Relaxed structures from a DFT study of Pt on Ge's site in Ge (Fd-3m)

They can include metastable forms and reference structures, such as a clean host or a free molecule. Learned potentials proposed many of the starting structures, and made any amorphous part.

A periodic cell (Ge255Pt), relaxed in r2SCAN:
256
Lattice="-11.3521 11.3521 11.3521 11.3521 -11.3521 11.3521 11.3521 11.3521 -11.3521" pbc="T T T"
Ge 7.095 7.101 -7.097
Ge 12.767 7.11 -7.108
Ge 9.932 9.983 -7.144
Ge 14.18 5.684 -5.686
Ge 11.349 8.548 -5.709
Ge 8.509 11.36 -5.687
Ge 4.261 7.091 -4.252
Ge 9.936 7.117 -4.278
Ge 15.594 7.102 -4.263
Ge 7.095 9.935 -4.262
Ge 11.352 5.69 -2.851
Ge 5.711 5.687 -2.849
Ge 17.004 5.681 -2.842
Ge 2.833 8.494 -2.828
Ge 8.524 8.526 -2.845
Ge 5.673 11.35 -2.839
Ge 2.831 14.192 -2.829
Ge 8.511 14.189 -2.844
Ge 7.111 1.418 -1.42
Ge 4.303 4.271 -1.433
Ge 9.937 4.264 -1.425
Ge 15.592 4.258 -1.42
Ge 1.418 7.061 -1.406
Ge 7.115 7.106 -1.421
Ge 12.765 7.104 -1.423
Ge 4.257 9.924 -1.418
Ge 9.938 9.944 -1.422
Ge 1.417 12.766 -1.413
Ge 7.093 12.771 -1.421
Ge 4.258 15.611 -1.419
Ge 1.419 18.459 -1.412
Ge 1.522 1.525 -1.312
Pt -0.001 2.838 0
Ge 5.697 2.838 0
Ge 11.352 2.838 0
Ge 17.006 2.838 0
Ge 2.897 5.685 -0.005
Ge 8.525 5.682 0.002
Ge 14.178 5.682 -0.001
Ge -0.001 8.494 0
Ge 5.698 8.526 -0.002
Ge 11.352 8.523 0
Ge 2.84 11.346 0.002
Ge 8.52 11.361 -0.001
Ge -0.001 14.19 0
Ge 5.675 14.19 0
Ge 2.84 17.034 -0.001
Ge -0.001 19.886 0
Ge 1.522 4.151 1.313
Ge 1.418 -1.384 1.407
Ge 4.303 1.405 1.433
Ge 9.937 1.413 1.426
Ge 15.592 1.418 1.421
Ge 7.111 4.258 1.421
Ge 12.766 4.264 1.426
Ge 18.4 4.271 1.433
Ge 4.293 7.109 1.425
Ge 9.938 7.104 1.424
Ge 15.588 7.106 1.422
Ge 1.419 9.921 1.413
Ge 7.108 9.944 1.423
Ge 4.258 12.769 1.419
Ge 1.417 15.614 1.414
Ge -0.027 0.094 2.745
Ge 0.026 5.582 2.745
Ge 2.833 -2.818 2.829
Ge 14.18 -2.848 2.846
Ge 19.861 -2.826 2.83
Ge 5.711 -0.011 2.85
Ge 17.004 -0.005 2.843
Ge 2.897 2.833 2.848
Ge 8.525 2.839 2.844
Ge 14.178 2.837 2.844
Ge 19.806 2.843 2.848
Ge 5.699 5.681 2.843
Ge 16.992 5.687 2.85
Ge 2.842 8.503 2.83
Ge 8.523 8.524 2.846
Ge -0.001 11.343 2.829
Ge 5.678 11.351 2.841
Ge -2.832 14.192 2.83
Ge 2.831 14.189 2.83
Ge 0 17.037 2.829
Ge 11.352 -0.014 2.852
Ge 11.351 5.69 2.852
Ge 1.418 1.432 4.223
Ge -1.419 4.244 4.223
Ge 1.419 7.046 4.208
Ge -1.416 9.919 4.245
Ge -4.244 12.768 4.247
Ge 1.413 12.767 4.247
Ge -1.414 15.613 4.247
Ge 4.243 15.613 4.247
Ge 7.095 -4.259 4.263
Ge 12.767 -4.27 4.272
Ge 4.261 -1.415 4.253
Ge 9.936 -1.441 4.279
Ge 15.594 -1.426 4.264
Ge 7.115 1.416 4.268
Ge 12.765 1.415 4.266
Ge 18.41 1.414 4.271
Ge 4.293 4.262 4.271
Ge 9.938 4.262 4.266
Ge 15.588 4.26 4.268
Ge 7.109 7.102 4.264
Ge 12.767 7.117 4.279
Ge 4.255 9.928 4.255
Ge 9.936 9.946 4.272
Ge 7.094 12.772 4.267
Ge 0.001 8.481 5.643
Ge 8.509 -5.684 5.688
Ge 14.185 -5.685 5.696
Ge 11.349 -2.872 5.71
Ge 5.674 -2.838 5.677
Ge 17.026 -2.838 5.676
Ge 2.833 0.01 5.657
Ge 8.524 -0.007 5.689
Ge 14.18 -0.008 5.686
Ge -0.001 2.838 5.656
Ge 5.698 2.835 5.688
Ge 11.352 2.838 5.686
Ge 17.005 2.841 5.688
Ge -2.834 5.667 5.657
Ge 2.842 5.668 5.665
Ge 8.523 5.684 5.686
Ge 14.179 5.683 5.689
Ge -5.675 8.514 5.677
Ge 5.677 8.514 5.676
Ge 11.354 8.548 5.71
Ge -2.829 11.344 5.667
Ge 2.826 11.345 5.664
Ge 8.518 11.362 5.696
Ge -5.654 14.193 5.665
Ge -0.001 14.19 5.667
Ge 5.653 14.187 5.665
Ge -2.828 17.035 5.664
Ge 12.77 -7.108 7.13
Ge 9.932 -4.306 7.145
Ge 1.415 -1.406 7.081
Ge 7.095 -1.424 7.098
Ge 12.767 -1.433 7.109
Ge -1.42 1.425 7.083
Ge 4.257 1.42 7.086
Ge 9.938 1.415 7.106
Ge 15.595 1.416 7.106
Ge -4.258 4.256 7.086
Ge 1.419 4.251 7.083
Ge 7.108 4.261 7.106
Ge 12.765 4.261 7.106
Ge -7.097 7.101 7.098
Ge -1.416 7.082 7.081
Ge 4.255 7.093 7.09
Ge 9.936 7.11 7.109
Ge -4.243 9.926 7.089
Ge 1.415 9.911 7.074
Ge 7.09 9.938 7.1
Ge -7.059 12.766 7.082
Ge -1.414 12.767 7.087
Ge 4.236 12.768 7.085
Ge -4.237 15.612 7.085
Ge 1.412 15.614 7.087
Ge 7.058 15.614 7.082
Ge 2.828 -2.828 8.507
Ge 8.509 -2.849 8.523
Ge 0 0.01 8.506
Ge 5.673 -0.001 8.512
Ge 11.352 -0.009 8.524
Ge 2.84 2.84 8.508
Ge 8.52 2.837 8.523
Ge -5.674 5.677 8.512
Ge -0.001 5.667 8.506
Ge 5.678 5.679 8.513
Ge 11.351 5.685 8.524
Ge -8.51 8.526 8.523
Ge -2.829 8.504 8.507
Ge 2.826 8.502 8.507
Ge 8.518 8.534 8.524
Ge -5.653 11.347 8.51
Ge -0.001 11.338 8.501
Ge 5.64 11.341 8.503
Ge -8.455 14.195 8.505
Ge -2.827 14.189 8.509
Ge 2.826 14.192 8.509
Ge 8.454 14.185 8.505
Ge 11.325 -5.77 8.608
Ge 7.058 -4.243 9.929
Ge 4.243 -1.408 9.93
Ge 9.932 -1.431 9.94
Ge 1.417 1.425 9.929
Ge 7.093 1.417 9.934
Ge -1.418 4.251 9.929
Ge 4.258 4.257 9.932
Ge 9.934 4.262 9.939
Ge -4.244 7.084 9.93
Ge 1.413 7.084 9.93
Ge 7.094 7.104 9.935
Ge -7.059 9.92 9.929
Ge -1.414 9.924 9.929
Ge 4.236 9.923 9.931
Ge 9.933 9.968 9.946
Ge 1.414 12.765 9.927
Ge 7.048 12.757 9.92
Ge 9.829 -7.201 10.04
Ge 5.653 8.503 11.35
Ge 8.454 11.343 11.348
Ge 8.454 -5.667 11.358
Ge 5.653 -2.826 11.355
Ge 2.831 0.009 11.354
Ge 8.511 -0.006 11.351
Ge -0.001 2.838 11.353
Ge 5.675 2.838 11.353
Ge -2.832 5.667 11.354
Ge 2.831 5.667 11.351
Ge 8.511 5.682 11.354
Ge -5.654 8.503 11.355
Ge -0.001 8.505 11.353
Ge -8.455 11.343 11.358
Ge -2.827 11.346 11.351
Ge 2.826 11.346 11.354
Ge 9.829 -9.827 12.665
Ge 9.933 -4.292 12.759
Ge 1.413 -1.408 12.775
Ge 7.094 -1.428 12.771
Ge -1.418 1.425 12.776
Ge 4.258 1.419 12.774
Ge 9.934 1.414 12.766
Ge -4.259 4.257 12.774
Ge 1.417 4.251 12.776
Ge 7.093 4.259 12.772
Ge -7.095 7.104 12.771
Ge -1.414 7.084 12.775
Ge 4.243 7.084 12.775
Ge 9.932 7.107 12.766
Ge -4.237 9.923 12.774
Ge 1.412 9.924 12.776
Ge 7.058 9.92 12.777
Ge 8.518 -2.858 14.181
Ge 2.826 -2.826 14.198
Ge -0.001 0.01 14.199
Ge 5.678 -0.003 14.192
Ge -2.841 2.84 14.197
Ge 2.84 2.837 14.197
Ge -5.679 5.679 14.192
Ge 0 5.667 14.2
Ge 5.673 5.677 14.193
Ge -2.828 8.502 14.198
Ge 7.09 -4.261 15.605
Ge 4.255 -1.417 15.615
Ge 1.419 1.425 15.622
Ge -1.42 4.251 15.622
Ge 4.257 4.256 15.619
Ge 2.842 0.008 17.04
Ge -0.001 2.838 17.049
Ge 1.419 -1.369 18.497
Ge -1.419 1.432 18.482
Ge 0.026 0.094 19.96
